Simulation summary

Formula  System  Theory  Remark  Result
gaseous Y(NEtMe)2(OH)⁺  doublet, rearranged, cation of: bis(ethylmethylamido)(hydroxo)yttrium  ωB97X-D3(BJ)  -  ZPE correction 6.320 eV
crystalline InGaZnO₄ (R3m) at a substitutional I doping level of 1.4×10²¹/cm³ (O-site fraction 2.78%)  Ga and Zn in separate layers, periodic neutral dopants, site beside 1 Ga and 3 Zn, undoped r2SCAN lattice, no SOC  TASK on r2SCAN geometries  not checked against measurements  relative band velocity at E_F (doped/undoped, with the dopant-array band-folding correction) 1.01; fraction of spectral weight remaining in the unfolded band at the Fermi surface (FS) 91 %; iodine admixture in the band at the Fermi energy 1.4 %; fraction of the band on the replaced host atom prior to doping, at the Fermi surface 1.1 %